Simulation summary

Formula, Space group, Case, Theory, Remark, Result
TiMoRu2, P4/mmm, -, MACE-MPA-0 (machine-learned potential), -, lowest zone-centre optic mode frequency (negative when imaginary) 106.6 cm-1
Ag4CuAl5, P-6m2, -, MACE-MPA-0 (machine-learned potential), -, heat of formation -0.06 eV per atom
PrBiTe2Cl2, P4mm, -0.5% uniaxial strain along [110], PBE+D3(BJ), -, length of lattice vector a 4.452 Å; unit-cell edge length c 8.242 Å; volumetric mass density 6.872 g/cm3; mean nearest-neighbour distance 2.922 Å; minimum distance from Bi to its nearest neighbors 2.952 Å; maximum distance from Bi to its first-shell neighbors 3.290 Å
Li3Mn2Ni2O8, P-1, -, r²SCAN, -, maximum atom-resolved spin moment 2.910 μB
Sn3Ge5S3Se5, -, two-dimensional structure, GGA-PBE, -, hole effective mass (harmonic mean over directions) 0.357 m_e
Au3Zn, Pm-3m, -, GGA-PBEsol, -, C44 31.04 GPa; VRH Poisson's ratio 0.434; longitudinal wave speed c_L in a polycrystal 3.354 km s⁻¹; polycrystalline transverse sound velocity 1.147 km s⁻¹; Debye temperature from elastic constants 153.3 K
Ba122 (BaFe2As2), I4/mmm, at 20 GPa, LDA+SOC, -, DOS within ~0.2 eV of E_F 0.491 states/eV per atom
Cd2ZnCl6, C2/m, -0.8% biaxial strain in the (010) plane, PBE+D3(BJ), -, maximum distance from Cd to its first-shell neighbors 2.652 Å; relative change in the (010) interplanar spacing 0.480 %
Mn3Ni3AsP2, P-6, -, SevenNet-l3i5 (machine-learned potential), not the ground state, heat of formation -0.50 eV per atom
AlBN2, Pm, +2.4% biaxial strain in the (001) plane, LDA, -, average in-plane stress (tensile positive) 7.275 GPa
Hf5NbN6, C2/m, -, r²SCAN, -, average nearest-neighbor distance at the 6-coordinate Nb site 2.315 Å
B2 ScAl, Pm-3m, +2.4% biaxial strain in the (001) plane, GGA-PBEsol, -, V/N 19.0 A^3/atom